Calculated properties

a photovoltaic cell's simulation (drift-diffusion from r2SCAN and HSE06, with an input set by hand) gives LiCu5Al6Te12 (No. 5) (light: 520, lifetime: 1, gap: HSE06, bands: semilocal, shift: 0.12) (remark: with an input set by hand) a power conversion efficiency under 520 nm laser illumination of 53.0 %, an open-circuit photovoltage under laser excitation at 520 nm of 1.80 V, an I_sc per watt of incident laser power at 520 nm of 363 mA/W and a fill factor under 520 nm laser illumination of 81 %. r²SCAN gives Ti2Ge3SiF18 (No. 2) a magnetization M of 0.0 μB per atom. r2SCAN+rVV10 gives potassium tetraselenoantimonate(10-14) surface (No. 161) (remark: perhaps lowered by a distortion) a γ_surf of 0.4 J/m2. HSE predicts that Ca5CdNiSe7 (R3m) has a calculated minimum direct band gap of 2.22 eV. r2SCAN+rVV10 gives CoC4 (No. 164) a formation energy per atom of 0.0 eV per atom. r²SCAN gives La3LuO6 (No. 12) a formation energy per atom of -3.7 eV per atom. r²SCAN gives AgScS2(11-20) surface (No. 156) a γ_surf of 0.6 J/m2. r²SCAN gives Mn3Ni3N2 (C2) an average volume per atom of 11 Å³/atom. r2SCAN+rVV10 gives RhNb2O7 (No. 127) (remark: the magnetic order is undecided) a magnetization M of 0.0 μB per atom. r²SCAN gives R-niobium pentoxide (No. 12) (NSP calculation) a formation energy per atom of -2.9 eV per atom. In experiments on Nb2O5 (Ta2O5 type), the formation enthalpy is -1904 kJ/mol (298 K). r²SCAN gives Fe11Co2Rh3 (No. 221) a magnetization M of 2.4 μB per atom. HSE06+D3 predicts that NiTe7O15 (No. 1) has a magnetization M of 0.1 μB per atom. r²SCAN gives FeB-type thorium monosilicide a magnetization M of 0.0 μB per atom. r²SCAN gives the (001) surface of SrMn2SiAs (I4mm) a γ_surf of 0.8 J/m2. r2SCAN+rVV10 gives Cr2MnAs2 (P42/nmc) a density ρ of 6.17 g/cm^3, an energy of cohesion of 3.74 eV per atom and a DOS at E_F of 0.24 per eV per atom. r2SCAN+rVV10 predicts that Sc2SnSe5 (No. 15) has a magnetization M of 0.0 μB per atom.